{"formula": "Ba2Nb7O10", "sg": "I4/mmm", "xc": "r²SCAN", "γ (most stable face and termination) [J/m^2]": 0.62, "work function Φ for the most stable facet and termination [eV]": 1.09}
{"formula": "BaFeNiCuGe2", "sg": "P-6m2", "xc": "r²SCAN", "γ (most stable face and termination) [J/m^2]": 0.89, "work function Φ for the most stable facet and termination [eV]": 2.32}
{"formula": "Ac6AsS5", "sg": "P6_3/mmc", "xc": "r²SCAN", "γ (most stable face and termination) [J/m^2]": 0.90, "work function Φ for the most stable facet and termination [eV]": 4.93}
{"formula": "W9FeAl", "sg": "Cmmm", "case": "element: Al", "xc": "r²SCAN", "γ (most stable face and termination) [J/m^2]": 1.77, "work function Φ for the most stable facet and termination [eV]": 4.62, "aluminum share of the lowest-energy facet viewed down the surface normal [%]": 63}